Crystal	Space group	Case	Theory	Remark	Result
gaseous Ca(OH)⁺	-	singlet, cation of: hydroxocalcium	ωB97X-D3(BJ)	-	Hirshfeld charge of the calcium atom 1.32 e; Hirshfeld charge of the hydroxo ligand -0.32 e
surface-hydroxylated (0001) α-Al₂O₃ (areal density of bridging OH = 15.3 nm⁻²)	-	O atom (in CH3O3S; bonded to S; accepting 2 H bonds from O; one of 2 alike) of the adsorbed product of the step OH* + MeSO3H → O3SMe* + H2O, areal coverage of 0.73 per square nanometer	HSE06 ΔSCF on r2SCAN+rVV10 geometries	its lab check passed, but had no case like this; the product may have lower forms	O 1s core-level binding energy (CLBE, from the surface's pre-adsorption vacuum level, aligned to one measured peak) 536.22 eV; E_B(O 1s) − E_B(substrate O 1s) 2.07 eV
one Au atom on free-standing monolayer 1H-MoTe2 with O in place of one Te of the upper face	-	where it lands from below	r2SCAN+rVV10	-	net Bader charge of Au -0.23 e; m_Hirshfeld(Au) 0.38 μ_B; net spin moment 1 μ_B; nearest-neighbour Au–Te distance 2.83 Å
gaseous [Ge(NEt2)2]2	-	-	PBE0-D3(BJ)	-	permanent dipole moment 1.14 D; highest occupied molecular orbital (HOMO) energy -5.35 eV; theoretical HOMO-LUMO energy gap 5.07 eV; ZPE 1468.1 kJ mol⁻¹; standard molar entropy at 298 K 800 J/(mol K); harmonic frequency of the strongest IR band 3121 1/cm
a shorted capacitor of polar (Pca21) Hf0.5Zr0.5O2 (001) between W(110) electrodes	-	8 cation planes thick, ordered alloy, bcc W strained to fit the film, abrupt single-domain model, polarization counted from cubic fluorite, with 1/2 O removed for each outermost cation at its top interface, at the top electrode	PBEsol with a finer k-mesh on r2SCAN+rVV10 geometries	the same calculation in r2SCAN+rVV10 missed its lab check; includes any change in the interface's bonding	Δφ_Bn on switching P from pointing toward the electrode to pointing away from it 0.50 eV
the reaction MoOI4* → MoI4* + O* on Mo/Si-terminated tetragonal MoSi2(110)	-	-	rev-vdW-DF2	this method missed its lab check	reaction barrier measured from the adsorbed reactant 0.80 eV; transition-state level on the energy profile, with the gas-phase reactant as zero -5.72 eV
bare anatase TiO₂(101)	-	etch step Cl2(g) → Cl (on 1 O) + Cl (on 1 Ti) (Cl2 breaking its Cl-Cl bond), surface unit cell of 1.16 nm²	r2SCAN+rVV10	not checked against measurements	adsorption energy of the reactant in the initial state, negative when bound -0.45 eV; E(product) − E(separated reactants) -0.13 eV
tantalum nitride	P6̄m2, No. 187	WC-type crystal, [21̄1̄0] compressive loading, cell otherwise free to relax	r²SCAN	-	true compressive stress at 12% compression 111.9 GPa; true compressive stress at 14% compression 139.4 GPa; true compressive stress at 16% compression 169.2 GPa; true compressive stress at 18% compression 203.3 GPa; true compressive stress at 20% compression 239.6 GPa
gas-phase dissociation SnCl2(NMe2) → SnCl(NMe2) + Cl	-	-	ωB97M-V//ωB97X-D3(BJ)	not checked against measurements	0 K bond dissociation energy 2.22 eV
amorphous SiO₂ with 4.1 OH/nm²	-	reaction C5H9O2* + H2 → tBuCOOH + H* at a full inhibitor layer of pivalic acid (bound by tBuCOOH + OH* → C5H9O2* + H2O; 2.8 per nm²), 1.45 nm² surface unit cell	r2SCAN+rVV10	one patch of a glass that a learned potential made; the slab has a lower form	newly formed H-Si bond length in the product 1.46 Å
β-Si₃N₄(0001) with 6.0 × 10¹⁴ cm⁻² OH and 6.0 × 10¹⁴ cm⁻² NH	-	reaction O-H* + Ru(tmm)(CO)3 → O-Ru(CO)3(tmm·H)* (Ru(tmm)(CO)3 = tricarbonyl(trimethylenemethane)ruthenium) at a full inhibitor layer of bis(dimethylamino)dimethylsilane (bound by SiMe2(NMe2)2 + H* → SiC4H12N* + C2H7N; 2.0 per nm²), less one molecule per cell,, 1.50 nm² surface unit cell	optB88-vdW//r2SCAN+rVV10	not checked against measurements; the slab has a lower form	ΔE_TS (vs. separated reactants) 0.46 eV; activation barrier from the adsorbed state 1.38 eV; inhibitor-induced shift in transition-state energy (inhibited minus uninhibited surface, each at its best site) -0.22 eV; energy of the adsorbed products relative to the separated reactants -0.70 eV
gas-phase reaction ZnCl(NMe2) → ZnHCl + MeN=CH2	-	-	PBE0-D3(BJ)	not checked against measurements	ΔH_rxn at 298 K 96.7 kJ mol⁻¹; reaction entropy at 298 K and 1 bar 145 J/(mol K)
the aqueous cleavage of the Ge-Ge bond of GeH(OH)2-GeH3 (a cluster model of germanium) by F⁻	-	3 further explicit waters, etchant at 1 mol/L, associative path	ωB97M-V/SMD//B3LYP-D4	this method missed its lab check; ωB97M-V's barriers for Ge and SiGe are far above those from measured etch rates	ΔG‡ component at 25 °C from the electronic energy in vacuum -65.4 kJ mol⁻¹; ΔΔG‡_solv (continuum model, 25 °C) 120.9 kJ mol⁻¹; zero-point component ΔE_ZPE of the Gibbs activation energy at 25 °C -2.0 kJ mol⁻¹; thermal enthalpy contribution to the Gibbs free energy of activation at 25 °C -4.6 kJ mol⁻¹; entropic component of the activation free energy (−TΔS, 25 °C) 65.7 kJ mol⁻¹
amorphous Ga2O3	-	Ga atom (with a share of the trapped electrons; neighbours O at 1.89, 1.94 and 1.95 Å; nearest metal Ga at 2.49 Å; 1.63 Å from the defect) at an O vacancy holding one H (charge -1; as H on metal; the missing O was bonded to 3 Ga; nearest metals Ga at 1.6 Å, Ga at 1.6 Å, Ga at 2.1 Å, Ga at 3.3 Å and Ga at 3.4 Å)	LAK on r2SCAN geometries	such values missed their lab check; a learned potential made the glass; metals trap two of the electrons, and in HSE06 such forms are almost never as stable as charge +1	⁷¹Ga quadrupolar coupling constant C_Q -30.5 MHz; η_Q 0.16
amorphous InGaZnO4 of low density (5.24 g/cm³)	-	In atom (bonded to 5 O; 2.64 Å from the defect) at interstitial H (charge +1; as a hydroxyl; nearest metals Zn at 2.6 Å, In at 2.6 Å, In at 2.7 Å, Zn at 2.9 Å and Zn at 3.1 Å)	HSE06 on r2SCAN geometries	such values missed their lab check, which had only other elements; a learned potential made the glass	C_Q(¹¹⁵In) -151 MHz
a shorted capacitor of polar (Pca21) Hf0.5Zr0.5O2 (001) between Mo(110) electrodes	-	8 cation planes thick, ordered alloy, bcc Mo strained to fit the film, abrupt single-domain model, polarization counted from cubic fluorite, with Al in place of all the outermost cations and 1/2 O removed for each outermost cation at its top interface, polarized away from the top interface, planes counted from the interface that the polarization points away from	r2SCAN+rVV10	not checked against measurements	average cation charge from Bader analysis in cation layer 1 2.28 e; average cation charge from Bader analysis in cation layer 2 2.66 e; average cation charge from Bader analysis in cation layer 3 2.67 e; average cation charge from Bader analysis in cation layer 4 2.67 e; average cation charge from Bader analysis in cation layer 5 2.67 e; average cation charge from Bader analysis in cation layer 6 2.67 e
OH-terminated monoclinic ZrO₂(1̄11) (4.5 bridging OH nm⁻²)	-	band of the O-H stretch of OH bonded to two Zr (the higher in wavenumber of 2 such; one mode per cell) at the reacting site after the step O-H* + HfCl4 → O-HfCl3* + HCl, 1.3 nm² supercell	r2SCAN+rVV10	the product may have lower forms	avg. bond length (stretching bonds) 0.964 Å; Cartesian harmonic force constant k coupling the two atoms along their bond 48.4 eV/Å²
gaseous PCl3	-	-	PBE0-D3(BJ)	-	permanent dipole moment 0.50 D; highest occupied molecular orbital (HOMO) energy -8.23 eV; theoretical HOMO-LUMO energy gap 6.86 eV; ZPE 12.9 kJ mol⁻¹; standard molar entropy at 298 K 312 J/(mol K); harmonic frequency of the strongest IR band 506 1/cm
scandium trialuminide	Pm3̄m, No. 221	unsupported (100) film with a thickness of 0.61 nm, made, 3 atomic layers, symmetric Al termination	RPBE on rescaled r2SCAN geometries	this method missed its lab check on elements' work functions	electron work function 4.38 eV
gaseous GaMeI2⁻	-	doublet, anion of: diiodo(methyl)gallium	ωB97X-D3(BJ)	-	r(Ga-C) 2.011 Å; centre-to-ligand Ga–I distance 2.633 Å; minimum C-Ga-I angle 106 degrees; maximum bond angle θ(C-Ga-I) 107 degrees; ∠I–Ga–I 107 degrees
trivalent silicon defect bonded to three oxygen atoms near the interface of SiO₂ on the polar faces of 4H-SiC	-	4.6 Å into the amorphous SiO2 from interface 1, the Si face, (0001), of 4H-SiC against SiO2, total charge 0, reaction: Si• + H2 → Si-H + H	HSE	one path at one site in one model; this method missed its lab check	E_a (forward) 0.46 eV; activation energy for the reverse reaction, E_a,r 0.16 eV; reaction energy ΔE_r (E_FS − E_IS) 0.30 eV
Mo(110)/a-Al₂O₃/Mo(110) (+6.2 O/nm²)	-	O atom (bonded to 1 Nb at 2.04 Å and 3 Mo at 2.09 to 2.16 Å; bonded to the added Nb; 1.3 Å outside the electrode's outer plane) at Nb on Al's site (2.1 Å into the amorphous Al2O3 from the electrode's outer plane) in a stack	PBEsol ΔSCF on r2SCAN geometries	atoms' shifts narrowly missed their lab check; one small model of the interface; the stack has a lower, rebuilt form; the oxide's binding energies are probably too high	oxygen 1s photoelectron binding energy E_b below the Fermi level, calibrated to one experimental reference line 531.32 eV
amorphous phase of In-Ga-Zn-O with 1:2:1 cation stoichiometry	-	O atom (bonded to 2 Ga and 1 Zn; 3.43 Å from the defect) at interstitial H (charge -1; as a hydroxyl; nearest metals Zn at 2.4 Å, Ga at 2.5 Å, Zn at 2.6 Å, Ga at 2.7 Å and Zn at 2.7 Å)	HSE06 on r2SCAN geometries	such values missed their lab check; a learned potential made the glass; it may ionize in a larger cell; metals trap two of the electrons, and in HSE06 such forms are almost never as stable as charge +1	NQCC C_Q for ¹⁷O 4.82 MHz
Li2AgAl	F-43m	-	GGA-PBEsol	not checked against measurements	ballistic conductance per unit area across the (001) plane 0.861 ×10¹⁵ S/m²; ballistic conductance per unit area across the (110) plane 0.838 ×10¹⁵ S/m²; ballistic conductance per unit area across the (111) plane 0.866 ×10¹⁵ S/m²; average Sharvin conductance per unit area over all plane orientations 0.855 ×10¹⁵ S/m²
gas-phase reaction ZnH(iPr) → ZnH2 + propene	-	-	ωB97M(2)//PBE0-D3(BJ)	not checked against measurements	ΔH‡ (298 K), one step 185.8 kJ mol⁻¹
aluminum arsenide	-	substitutional carbon impurity at the arsenic site (CAs), -1 charge state, 1 × 10²⁰ defects per cm³, excluding phonon scattering by free carriers	r2SCAN + T-matrix and Boltzmann transport	this method missed its lab check on dopants that give free carriers; the defect's scattering is probably a little low	lattice thermal conductivity at 300 K with defect scattering from force-constant changes only 57.7 W/mK
otherwise clean Si(001)-2×1, strained by −1.5% in its plane	-	reaction SiH2* → SiH* + H* (decomposition of an adsorbed fragment; the group's H moves to a surface Si atom that is two bonds from its site) bridging the two atoms of one dimer (Si and Si), 2.29 nm² cell	transition-state theory on RPBE//r2SCAN+rVV10	r2SCAN+rVV10 missed its lab check on barriers; the path was followed in a higher electronic state	log10 of the rate constant in s⁻¹ at 400 °C 5.7; log10 of the rate constant in s⁻¹ at 600 °C 7.4; log10 of the rate constant in s⁻¹ at 800 °C 8.4; log10 of the rate constant in s⁻¹ at 1000 °C 9.2
bond scission of IrS⁺ in vacuum leading to separated Ir⁺ and S	-	-	ωB97M-V//ωB97X-D3(BJ)	not checked against measurements; includes a large, rough spin-orbit shift; a ground state's spin is unsure	reaction energy for dissociation at 0 K 4.15 eV
amorphous phase of In-Ga-Zn-O with 2:1:2 cation stoichiometry	-	O atom (neighbours Zn at 1.99 Å (which has 4 O), In at 2.05 Å (4 O), In at 2.12 Å (5 O), Zn at 2.12 Å (4 O); 3.0 Å from the defect) at an O vacancy (charge 0; the missing O was bonded to 1 In, 1 Ga and 1 Zn; nearest metals Ga at 1.6 Å, Zn at 1.6 Å, In at 2.0 Å, In at 3.5 Å and Ga at 3.6 Å), broadened by 1 eV, energy scale aligned to the experimental peak of ZnO	r2SCAN with a full core hole	such values missed their lab check; a learned potential made the glass	X-ray absorption onset E_onset at the O K edge (0.25 Mb criterion) 531.15 eV; spectral centroid E_c of the oxygen K-edge absorption in the range 528 to 548 eV 538.89 eV; energy of the 1st of 2 peaks in the oxygen K-edge X-ray absorption spectrum 533.6 eV; absorption peak position E_peak at the O K edge (peak 2 of 2) 540.2 eV
Sn-doped brookite TiO₂ (3 Sn on Ti sites per 8 f.u.)	-	one special quasirandom structure, stress-free, space group P1	HSE06 on r2SCAN+rVV10 geometries	not checked against measurements; the brookite cell's phonons weren't tested	theoretical band gap 4.30 eV
gas-phase reaction SnF3(OH) → SnF2(OH) + F	-	-	a collision-limit estimate on CCSD(T)//PBE0-D3(BJ)	not checked against measurements	common logarithm of an upper bound on the high-pressure-limit rate constant in s⁻¹ at 200 °C -33.1; common logarithm of an upper bound on the high-pressure-limit rate constant in s⁻¹ at 300 °C -24.3; common logarithm of an upper bound on the high-pressure-limit rate constant in s⁻¹ at 400 °C -18.1
zinc oxide	-	substitutional beryllium impurity at the zinc site (BeZn), charge state 0, 1×10²⁰ defects per cm³	PBEsol (partly with r2SCAN force constants) + T-matrix and Boltzmann transport	the same calculation in r2SCAN missed its lab check; the longest shear waves are probably too slow	average phonon-defect scattering rate at 0.5 THz due to the mass difference only 0.0091 ns⁻¹; average phonon-defect scattering rate at 1 THz due to the mass difference only 0.13 ns⁻¹